DFT results

formula  space group  method  remark  result
Ca<sub>3</sub>ScRh<sub>8</sub>  R3m  r2SCAN  metallic, and in good metals electrons carry most of the heat  bulk over shear modulus 2.69; longitudinal sound speed 5.29 km/s; transverse sound speed 2.63 km/s; mean sound speed 2.96 km/s; Debye temperature 341 K; minimum lattice thermal conductivity 0.88 W/(m K)
Mg<sub>2</sub>In<sub>2</sub>SeS<sub>4</sub>  P-3m1  HSE06  -  calculated least direct gap 1.34 eV; calculated band gap with spin-orbit coupling 1.20 eV; calculated least direct gap with spin-orbit coupling 1.20 eV
NaCaCrCl6  P-31c  r2SCAN+U+rVV10  -  calculated least direct gap 2.89 eV
Zr<sub>8</sub>C<sub>4</sub>ON<sub>3</sub>  R-3m  r2SCAN  -  plasma frequency 5.16 eV; rms Fermi velocity 7.08 ×10⁵ m/s; resistivity times mean free path 13.8 ×10⁻¹⁶ Ω m²; lowest plasma frequency 4.60 eV; highest plasma frequency 5.42 eV; resistivity times mean free path along best axis 12.5 ×10⁻¹⁶ Ω m²
Rh<sub>2</sub>Cu  P-3m1  r2SCAN  -  resistivity times mean free path along worst axis 6.73 ×10⁻¹⁶ Ω m²
Ta<sub>5</sub>Nb<sub>7</sub>  Cmmm  r2SCAN  -  unscreened plasma energy of free electrons 7.55 eV; least unscreened plasma energy over polarisations 6.75 eV; lowest plasmon 13.59 eV; plasmonic quality −ε1/ε2 at 633 nm 0.21; sunlight absorbed by an opaque piece 31 %; daylight through a 10 nm film 30 %
TiP<sub>2</sub>  Pnma  r2SCAN  -  interband ε2 (0.5 eV) 40; interband ε2 (0.75 eV) 26; interband ε2 (1 eV) 20; interband ε2 (1.25 eV) 21; interband ε2 (1.5 eV) 21; interband ε2 (2 eV) 20
CaYRh<sub>4</sub>  F-43m  r2SCAN  -  colour CIELAB (L*) 85; colour CIELAB (a*) 3; colour CIELAB (b*) 9; colour CIELAB (C*) 9
AgS<sub>2</sub>Cl  C2/m  r2SCAN+rVV10 shifted to the HSE06 gap  -  calculated onset above band gap 0.22 eV; onset of direct absorption at 10 per μm 1.59 eV; direct absorption at 589 nm 63 per μm; efficiency of an ideal solar cell 0.5 μm thick by direct absorption 24.0 %
La<sub>4</sub>Co<sub>3</sub>C<sub>5</sub>  C2/m  r2SCAN  -  electrons per atom (filled shells, C 2p) 3.2; band centre from the Fermi level (filled shells, C 2p) -4.45 eV
ordered RhIn<sub>0.75</sub>Al<sub>0.25</sub>  P4/mmm  r2SCAN  -  mean Bader basin volume (Rh) 18.8 Å³; mean Bader basin volume (In) 14.8 Å³; mean Bader basin volume (Al) 5.6 Å³
Zr<sub>4</sub>Rh<sub>5</sub>Ir  C2/m  r2SCAN  -  interband ε2 (0.5 eV) 68; interband ε2 (0.75 eV) 51; interband ε2 (1 eV) 40; interband ε2 (1.25 eV) 32; interband ε2 (1.5 eV) 29; interband ε2 (2 eV) 24